Computed values

According to MACE-MPA-0+D3(BJ) (machine-learned potential), lanthanum yttrium sulfide (LaYS3) (P3m1) (ε_[11-20] = +0.5%, uniaxial) has a minimum optical phonon frequency ω_min at the Γ point (imaginary modes negative) of 73.83 cm^-1.